{"compound": "Co₄MnSbO₈", "space_group": "C2/m, #12", "method": "r2SCAN", "calculated k-mesh bandgap (can be wider than the actual bandgap, values under 0.1 eV given as 0) [eV]": 0.00}
{"compound": "La₃YMn₄Si₄", "space_group": "P4mm, #99", "method": "PBE", "calculated k-mesh bandgap (can be wider than the actual bandgap, values under 0.1 eV given as 0) [eV]": 0.00}
{"compound": "Fe2TiO4", "space_group": "I41/amd", "method": "r2SCAN", "calculated k-mesh bandgap (can be wider than the actual bandgap, values under 0.1 eV given as 0) [eV]": 0.35}
{"compound": "Ho₃Ni₂P₆", "space_group": "I4/mmm, #139", "method": "PBE", "remark": "4f levels left out", "calculated k-mesh bandgap (can be wider than the actual bandgap, values under 0.1 eV given as 0) [eV]": 0.00}
{"compound": "NaNiGeO₄", "space_group": "P2₁2₁2₁, #19", "method": "PBE+U", "calculated k-mesh bandgap (can be wider than the actual bandgap, values under 0.1 eV given as 0) [eV]": 1.99}
{"compound": "Pb₅HfCr₄O₁₅", "space_group": "Cmm2, #35", "method": "r2SCAN", "calculated k-mesh bandgap (can be wider than the actual bandgap, values under 0.1 eV given as 0) [eV]": 0.17}
{"compound": "Na2FeInF7", "space_group": "Imma", "method": "PBE+U", "calculated k-mesh bandgap (can be wider than the actual bandgap, values under 0.1 eV given as 0) [eV]": 2.03}
{"compound": "EuAu₄As₄P₂", "space_group": "C2/c, #15", "method": "PBE+U", "calculated k-mesh bandgap (can be wider than the actual bandgap, values under 0.1 eV given as 0) [eV]": 0.00}
{"compound": "MnIr₃O₄F₆", "space_group": "Fm3̄m, #225", "method": "PBE+U", "calculated k-mesh bandgap (can be wider than the actual bandgap, values under 0.1 eV given as 0) [eV]": 0.17}
{"compound": "Y₃CrC₇", "space_group": "Cmcm, #63", "method": "PBE", "calculated k-mesh bandgap (can be wider than the actual bandgap, values under 0.1 eV given as 0) [eV]": 0.00}
{"compound": "Dy₂CoSi₂", "space_group": "C2/m, #12", "method": "PBE", "remark": "4f levels left out", "calculated k-mesh bandgap (can be wider than the actual bandgap, values under 0.1 eV given as 0) [eV]": 0.00}
{"compound": "MgCrB₃O₇", "space_group": "Cmme, #67", "method": "r2SCAN", "calculated k-mesh bandgap (can be wider than the actual bandgap, values under 0.1 eV given as 0) [eV]": 3.07}
{"compound": "Na3CrF7", "space_group": "Cm", "method": "r2SCAN", "calculated k-mesh bandgap (can be wider than the actual bandgap, values under 0.1 eV given as 0) [eV]": 1.89}
{"compound": "HfCrO₄", "space_group": "P2₁/c, #14", "method": "r2SCAN", "calculated k-mesh bandgap (can be wider than the actual bandgap, values under 0.1 eV given as 0) [eV]": 0.35}
{"compound": "WFe₂₂B₆", "space_group": "F4̄3m, #216", "method": "PBE", "calculated k-mesh bandgap (can be wider than the actual bandgap, values under 0.1 eV given as 0) [eV]": 0.00}
{"compound": "Y₉V₈Fe₂Ge₁₀", "space_group": "Immm, #71", "method": "PBE", "calculated k-mesh bandgap (can be wider than the actual bandgap, values under 0.1 eV given as 0) [eV]": 0.00}
{"compound": "Sm2FeAl6P4", "space_group": "R-3m", "method": "PBE", "remark": "4f levels left out", "calculated k-mesh bandgap (can be wider than the actual bandgap, values under 0.1 eV given as 0) [eV]": 0.00}
{"compound": "BiMnPbO5", "space_group": "C2/m", "method": "r2SCAN", "calculated k-mesh bandgap (can be wider than the actual bandgap, values under 0.1 eV given as 0) [eV]": 0.82}
{"compound": "Sr₂LaCo₃O₇", "space_group": "P2, #3", "method": "PBE+U", "calculated k-mesh bandgap (can be wider than the actual bandgap, values under 0.1 eV given as 0) [eV]": 0.00}
{"compound": "Sr2Cr2In", "space_group": "C2/c", "method": "PBE", "calculated k-mesh bandgap (can be wider than the actual bandgap, values under 0.1 eV given as 0) [eV]": 0.00}
{"compound": "KVTeO₄", "space_group": "P6₃, #173", "method": "r2SCAN", "calculated k-mesh bandgap (can be wider than the actual bandgap, values under 0.1 eV given as 0) [eV]": 0.98}
{"compound": "V5FeO9F3", "space_group": "Amm2", "method": "r2SCAN", "calculated k-mesh bandgap (can be wider than the actual bandgap, values under 0.1 eV given as 0) [eV]": 0.00}
{"compound": "CaAg₂CrF₇", "space_group": "Ima2, #46", "method": "r2SCAN", "calculated k-mesh bandgap (can be wider than the actual bandgap, values under 0.1 eV given as 0) [eV]": 2.06}
{"compound": "Ta₄Cr₃Pt₅", "space_group": "Amm2, #38", "method": "PBE", "calculated k-mesh bandgap (can be wider than the actual bandgap, values under 0.1 eV given as 0) [eV]": 0.00}